Calculations on ordered SnTe0.5Se0.5 in No. 160 with r2SCAN+rVV10 yield a calculated density of 5.92 g cm⁻³ and an E_coh of 3.34 eV/atom.
Calculations on Zn2Li3NaI8 in No. 166 with r2SCAN+rVV10 yield a calculated density of 4.49 g cm⁻³, a decomposition energy (negative if stable) of 29 meV atom⁻¹ and an E_coh of 2.55 eV/atom.